{"compound": "Cu (copper)", "space_group": "No. 225", "system": "pair of substitutional nickel (replacing copper) and interstitial carbon atoms, supercell of 108 sites, pair distance 3.13 Å, 3 shared host neighbours, C with 6 neighbouring Cu", "method": "r2SCAN", "remark": "not checked against measurements; may not be converged with the k-mesh", "binding energy (positive for attraction) [eV]": -0.044}
{"compound": "the aqueous cleavage of the Si-Si bond of SiF3-Si(SiH3)2GeH3 (a cluster model of SiGe) by HF", "system": "3 further explicit waters, etchant at 1 mol/L, associative path", "method": "PBE0-D3(BJ)/SMD//B3LYP-D4", "remark": "this method missed its lab check; in ωB97M-V/SMD it lies below a neighboring minimum, so is no barrier from that side", "ΔG at 25 °C from the separated reactants to the first transition state (Si–F bond formation with hydrogen transfer) [kJ mol⁻¹]": 30.5}
{"compound": "amorphous In-Ga-Zn oxide (In:Ga:Zn = 5:1:3)", "system": "O atom (bonded to 3 In and 1 Zn; 3.77 Å from the defect) at an O vacancy with one H 3.8 Å away (charge -1; as H on metal; the missing O was bonded to 1 Ga and 2 Zn; the metals nearest to the vacant site are In at 1.6 Å, In at 1.8 Å, Zn at 1.9 Å, Zn at 3.5 Å and In at 3.6 Å)", "method": "HSE06 on r²SCAN geometries", "remark": "such values missed their lab check; a learned potential made the glass; it may ionize in a larger cell; metals trap two of the electrons, and in HSE06 such forms are almost never as stable as charge +1", "¹⁷O quadrupole coupling constant (C_Q) [MHz]": 1.28}
{"compound": "zircon-type ZrSiO4", "system": "defect pair of a F substitutional on O and a La substitutional on Zr (F_{O}–La_{Zr}), charge 0, atom: O with 1 Si at 1.60 Å, 1 Zr at 2.17 Å and 1 La at 2.31 Å, 2.3 Å from the defect", "method": "r2SCAN", "QTAIM atomic charge of O in the ground state [e]": -1.49, "defect-induced change in the Bader charge on oxygen [e]": -0.01}
{"compound": "excess Co atom in non-crystalline Ta2O5", "system": "charge state 0, averaged over cells", "method": "r2SCAN", "remark": "a learned potential made the glass; charge or spin leaves the guest in some cells; an electronic state is unsure", "Bader charge of Co at the highest-energy point of the migration path [e]": 0.82, "transition-state total magnetic moment for migration [μB]": 1, "distance from Co to its nearest atom at the transition state of migration [angstrom]": 1.96, "host strain energy at the saddle point of the hop [eV]": 1.04}
{"compound": "clean c-TaN(100) with a distorted structure", "system": "Ga atom (bonded to 3 C, and to N of the surface) of intact adsorbed GaMe3, 0.65 nm⁻² coverage", "method": "RPBE ΔSCF on r²SCAN+rVV10 geometries", "remark": "its lab check passed, but had no case like this; the thin slab distorts; the surface is metastable, as it has a lower form; the slab is probably too thin, so it may be 0.4 eV off; its calibration, in a metal, may not carry over", "Ga 2p3/2 binding energy (referenced to the Fermi level, calibrated to one measured line) [eV]": 1117.57}
{"compound": "one Cl atom replacing one O atom in amorphous In-Ga-Zn oxide (In:Ga:Zn atomic ratio 1:1:2)", "system": "on the oxygen site formerly bound to indium at 2.04 and 2.17 Å and to zinc at 2.07 and 2.10 Å", "method": "HSE06 (relaxed in HSE06)", "remark": "a learned potential made the glass; not checked against measurements; one site in one model; includes a lasting rearrangement of the glass", "O vacancy filling energy relative to ½Cl2 (q = 0 empty, q = +1 filled, E_F at the CBM, negative if exothermic) [eV]": -2.17, "O vacancy filling energy relative to ½Cl2 (q = +2 empty, q = +1 filled, E_F at the CBM, negative if exothermic) [eV]": -3.56}
{"compound": "gallium zinc oxide (amorphous, 1 Ga per 1 Zn)", "system": "O atom (bonded to 1 Ga and 3 Zn; 2.42 Å from the defect) at interstitial H (charge -1; as H on metal; nearest metals Zn at 1.7 Å, Ga at 1.8 Å, Zn at 2.6 Å, Ga at 2.7 Å and Zn at 2.7 Å)", "method": "r2SCAN", "remark": "not checked against measurements; a learned potential made the glass; usually not the lowest form at this charge; without the cell's charged background, about 0.2 eV higher per unit of positive charge; with the core hole its sign may differ", "O 1s XPS binding energy shift (initial-state approximation) referenced to the mean of all O sites in the defect-free film [eV]": 0.22, "initial-state O 1s core-level binding energy shift relative to the same atom in the defect-free structure [eV]": -0.39}
{"compound": "gaseous ZnMe(SiMe3)", "system": "name: methyl(trimethylsilyl)zinc", "method": "G0W0@ωB97X-D3(BJ)//ωB97X-D3(BJ)", "remark": "not checked against measurements", "BE of occupied level 2 (levels counted from the highest, degeneracies grouped) [eV]": 10.7, "BE of occupied level 3 (levels counted from the highest, degeneracies grouped) [eV]": 10.9, "BE of occupied level 4 (levels counted from the highest, degeneracies grouped) [eV]": 13.3, "BE of occupied level 5 (levels counted from the highest, degeneracies grouped) [eV]": 13.6, "BE of occupied level 6 (levels counted from the highest, degeneracies grouped) [eV]": 14.3, "BE of occupied level 7 (levels counted from the highest, degeneracies grouped) [eV]": 15.2}
{"compound": "clean (-111)-oriented slab of monoclinic HfO2", "system": "etch step *HfF + HF(g) → *HfF-F + H (on 1 O), where F is shared with Hf (HF splitting its H-F bond; once the site has reacted with 1 HF), 1.31 nm² slab cell", "method": "HSE06-D3(BJ)//r²SCAN+rVV10", "remark": "not checked against measurements; a higher saddle may lie on the way; the saddle covers only a later part of the step", "transition-state energy relative to the initial state of the path [eV]": 0.12, "transition state energy with respect to the separated reactants [eV]": -1.32}
{"compound": "interfacial diffusion of Re at the Mo(110)/TiN(111) coincidence interface with Ti-terminated TiN", "system": "14:13 supercell match, relative rotation 0.8°, with the strain (0.2% and -2.7%) applied to TiN", "method": "r2SCAN", "remark": "this method missed its lab check; an idealized interface", "relative energy of substitutional Re, referenced to the most stable Re state there [eV]": 0.00, "relative energy of the substitutional Re–vacancy pair on Mo sites, referenced to the most stable Re state there [eV]": 2.78, "ΔE of the Re interstitial or interstitialcy vs. the most stable Re configuration there [eV]": 4.76}
{"compound": "hexagonal lanthanum oxide", "system": "defect pair of a Si substitutional on La and a missing O atom (Si_{La}–v_{O}), charge +2, at a 6-fold site of O, C1 but nearly Cs symmetry, local vibrational mode: the 2nd highest of 4, mainly a stretch of O-Si", "method": "r2SCAN", "fraction of the mode's kinetic energy localized on the defect's Si atom": 0.47, "mode kinetic energy fraction on O at 1.65 Å from the defect Si atom (higher value of 2 such neighbors)": 0.35, "mode kinetic energy fraction on O at 1.66 Å from the defect's Si": 0.09, "mode kinetic energy fraction on O at 1.65 Å from the defect Si atom (lower value of 2 such neighbors)": 0.07, "angle between the c axis and the displacement of the defect Si atom [deg]": 89}
{"compound": "atomic O on the Mo/Si-terminated tetragonal MoSi2(110) surface", "system": "oxygen coverage of 1.9 nm⁻², most stable position", "method": "r²SCAN+rVV10 on rescaled rev-vdW-DF2 geometries", "remark": "the same calculation in rev-vdW-DF2 missed its lab check on pure metals", "ΔE_O = E(O*) − E(*) − [E(H2O, gas) − E(H2, gas)] [eV]": -1.04}
{"compound": "adsorbed HCOOH splitting into adsorbed HCO and OH on Ru(10-15) predosed with 1.8 (Cp) per nm²", "system": "slab cell with a surface area of 1.69 nm²", "method": "harmonic transition-state theory on rev-vdW-DF2", "remark": "this method missed its lab check on clean surfaces' barriers; any barrier to entering the layer is left out", "log₁₀ of the reaction probability per gas-surface collision at 300 °C, without blocking by the layer": 0.0}
{"compound": "gas-phase protolysis SiH(N(CH3)2)(OH)2 + H2O → Si(N(CH3)2)(OH)3 + H2", "method": "r²SCAN-D4//ωB97X-D3(BJ)", "ΔH_r(T = 298 K) [kJ mol⁻¹]": -114.4}
{"compound": "diamond cubic silicon", "system": "defect pair of a substitutional Pt dopant and a substitutional Zn dopant (Pt_{Si}–Zn_{Si}), charge -1, spin 1/2, about Cs symmetry, nucleus: Si with 1 Pt at 2.34 Å and 3 Si at 2.35 to 2.36 Å, 2.34 Å from the atom with the most spin", "method": "PBEsol on HSE06 geometries", "remark": "sensitive to the k-mesh; rough, as it's sensitive to the k-mesh; the isotropic part lacks core polarization", "²⁹Si Fermi contact term [MHz]": -16.9, "²⁹Si anisotropic hyperfine parameter b (with A∥ = a + 2b) [MHz]": -9.46}